DFT results

rhombohedral Pd₂Zn₃ in R3̄m by PBEsol => bulk modulus 145 GPa
Zr3B4 in Immm by HSE06 => bulk modulus 209 GPa
W2TaAl3 in Cmmm by HSE06 => bulk modulus 195 GPa
tetragonal Ru₂Rh₄In₅Ga in I4mm by PET-OMat-S (machine-learned potential) => bulk modulus 153 GPa
hexagonal Co₅PtCu₆ in P6̄2m by EAM (force field) => bulk modulus 157 GPa
hexagonal Y₃NiIn₂Al₃ in P6̄2m by PBEsol => bulk modulus 84 GPa
tetragonal Mg₄RhCu in I422 by PBEsol => bulk modulus 67 GPa
Ta2ZnAl in Amm2 by HSEsol => bulk modulus 176 GPa
rhombohedral InSiP in R3m by PET-MAD-S 1.6 (machine-learned potential) => bulk modulus 70 GPa
monoclinic SnSi₃ in P2/m by r2SCAN => bulk modulus 76 GPa
rhombohedral BAl₃AsSb₃ in R3m by PET-OMAD-S (machine-learned potential) => bulk modulus 62 GPa
LiHf2N3 in P-3m1 by PET-OMat-S (machine-learned potential) => bulk modulus 133 GPa
hexagonal Ti₂NP in P6₃/mmc by PBEsol => bulk modulus 213 GPa
tetragonal YScSe₂ in P4/mmm by PET-OMat-S (machine-learned potential) => bulk modulus 74 GPa
InGaBP3 in P3m1 by MACE-MPA-0 (machine-learned potential) => bulk modulus 77 GPa
monoclinic BaAlGaO₄ in Cc by HSE06 => bulk modulus 84 GPa
InGa3Al4As8 in R3m by PET-OMat-S (machine-learned potential) => bulk modulus 61 GPa
tetragonal MgScSi₂ in P4/mmm by MACE-MPA-0 (machine-learned potential) => bulk modulus 76 GPa
tetragonal GaAl₂PAs₂ in I4̄m2 by PET-MAD-S 1.6 (machine-learned potential) => bulk modulus 70 GPa
hexagonal CoPt₅ in P6̄2m by SevenNet-0 (machine-learned potential) => bulk modulus 231 GPa
monoclinic Pb₃SSe₂ in C2/c by PBEsol => bulk modulus 55 GPa
orthorhombic MgZrCo in Cmcm by PBEsol => bulk modulus 75 GPa
hexagonal Nb₄AuSiC₂ in P6̄m2 by PET-MAD-S 1.6 (machine-learned potential) => bulk modulus 193 GPa
trigonal Hf₂TiSnC₄ in P3m1 by PET-MAD-S 1.6 (machine-learned potential) => bulk modulus 141 GPa